Task: estimate the PET-MAD-S 1.6 (machine-learned potential) result for Al4ScLuS8 (space group C2/m, No. 12) (remark: without LO-TO splitting).
Answer: highest zone-center phonon frequency 377 cm-1